DFT results

| compound | case | theory | remark | binding energy (positive if bound) relative to interstitial H 4.3 Å into the β-Ga2O3 (Fermi level at the VBM of β-Ga2O3) [eV] | binding energy (positive if bound) relative to interstitial H 4.3 Å into the β-Ga2O3 (Fermi level at mid-gap of β-Ga2O3) [eV] |
|---|---|---|---|---|---|
| an O vacancy with added H near the interface of amorphous Al2O3 on β-Ga2O3(-201) | 3.3 Å into the β-Ga2O3 from interface 1 | HSE06 | one site in one model; the passivant doesn't stay bonded at the defect; not checked against measurements | -0.62 | -0.62 |